Simulation summary

1. monoclinic P21/c ZrO$_{2}$ with 18.8% cation-site Tm doping and 4.69% of O sites vacant for charge compensation, zero stress, one Zr$_{26}$Tm$_{6}$O$_{61}$ special quasirandom structure (SQS): HSE06 on r2SCAN+rVV10 geometries (remark: not checked against measurements; the monoclinic phase is strongly distorted; 4f levels left out) calculated E$_{gap}$ (counting any defect levels) 5.27 eV
2. bilayer of PtSSe (Se-Pt-S from the bottom) on PtSSe (S-Pt-Se from the bottom) in AbC BcA stacking, bottom-up stacking notation, uppercase anions: LDA (remark: not checked against measurements) calculated E$_{gap}$ 0.91 eV